First-principles data

We ran vdW-DF-cx on Au₄BC (P4/mmm, #123) and found that its calculated band-gap energy is 0.00 eV.

When ZnTl2Se4 (I-4) (on the lattice of ZnIn2Se4) is calculated with r²SCANh, the calculated band-gap energy is 1.06 eV.

When ScSbO₄ (Cmmm, #65) ((010) plane strained biaxially by -3%) is calculated with WC, the calculated band-gap energy is 2.26 eV.

We ran HSE06 on cubic CsPbCl3 (Pm-3m) and found that its calculated band-gap energy is 2.84 eV.

We ran HSEsol on Ti₂InN MAX phase and found that its calculated band-gap energy is 0.00 eV. Experimentally, it has a band gap of 0 eV (Cr2AlC type, a metal, no gap).

We ran PBE0 on CaMg5Se6 (C2/m) (-0.5% biaxial strain in the (100) plane) and found that its calculated band-gap energy is 3.73 eV.

We ran PBEsol on CsS (Immm, #71) and found that its calculated band-gap energy is 1.64 eV.

When AlRh₂Si (P4/mmm, #123) is calculated with HSE12s, the calculated band-gap energy is 0.00 eV.

When Mg₄CdZnO₆ (Pm, #6) is calculated with PBEsol0, the calculated band-gap energy is 3.92 eV.

We ran DD-RSH-CAM on ordered Mg₀.₂₅Cd₀.₇₅Se (R3m, #160) and found that its calculated band-gap energy is 2.31 eV.

When ordered CuInTe₀.₅S₁.₅ (C2, #5) is calculated with BEEF-vdW (remark: doubtful: the gap is so narrow that the bands may be crossed or inverted), the calculated band-gap energy is 0.05 eV.

When V5Pb (Cmmm) is calculated with r²SCAN+SOC, the calculated band-gap energy is 0.00 eV.

When Cd₃Zn₄Se₇ (R3m, #160) ((0001) biaxial strain, ε∥ = +2%, ε⊥ = 0) is calculated with r²SCAN+D4, the calculated band-gap energy is 1.19 eV.

We ran QSGW on Li₇TaO₆ (R3, #146) (uniaxial strain ∥ [0001]: +2.4%) and found that its calculated band-gap energy is 8.19 eV.

We ran MS2 on ordered SrSe₀.₂₅Te₀.₇₅ (Cmmm, #65) and found that its calculated band-gap energy is 2.07 eV.

We ran B3PW91 on Be2SeTe (I-42d) (+2.25% biaxial strain in the (100) plane, other dimensions held) and found that its calculated band-gap energy is 3.40 eV.

We ran HSE06 on HfAg₂ (P4/nmm, #129) (at a pressure of 7.5 GPa) and found that its calculated band-gap energy is 0.00 eV.

When TaNbAu₃ (Cmcm, #63) is calculated with HSE06, the calculated band-gap energy is 0.00 eV.

We ran HSE06 on ordered Hf₀.₂Ti₀.₈S₂ (C2/m, #12) and found that its calculated band-gap energy is 0.82 eV.

When WNi (P4/mmm, #123) is calculated with r²SCAN, the calculated band-gap energy is 0.00 eV.

We ran HSE06 on In2AlGaTe4 (I-42m) and found that its calculated band-gap energy is 0.00 eV.

When BeS (P-3m1, #164) is calculated with r²SCAN+D3(BJ), the calculated band-gap energy is 4.01 eV. In experiments on BeS (F-43m), the band gap is 5.5 eV.

When Sc2AlIn (Fm-3m) is calculated with HSE06, the calculated band-gap energy is 0.00 eV.

We ran r²SCANh on Sr₂SiF₈ (C2/m, #12) (uniaxial strain ∥ [001]: +3%) and found that its calculated band-gap energy is 8.57 eV.

We ran rVV10 on Ag₂ScGe (P4/mmm, #123) and found that its calculated band-gap energy is 0.00 eV.

When RbNaTe (P4/nmm, #129) is calculated with r²SCAN, the calculated band-gap energy is 2.54 eV.

When C54 TiGe2 (Fddd) (+1% biaxial strain in the (001) plane) is calculated with MS-PBEl, the calculated band-gap energy is 0.00 eV. Experimentally, unstrained TiGe2 (Fddd) has a band gap of 0 eV (metallic, no gap).

When YAgS₂ (P3m1, #156) is calculated with CAM-B3LYP, the calculated band-gap energy is 6.00 eV.

When Ga2InN2As (P3m1) is calculated with r²SCAN, the calculated band-gap energy is 0.00 eV.

When Cr₂MoFe₆Si₃ (Immm, #71) is calculated with PBEsol, the calculated band-gap energy is 0.00 eV.

When CsTl₂NbSe₄ (I-42m, #121) is calculated with HSE06, the calculated band-gap energy is 2.89 eV.

We ran r²SCAN on AgHg₂GaS₄ (I-42m, #121) and found that its calculated band-gap energy is 0.53 eV.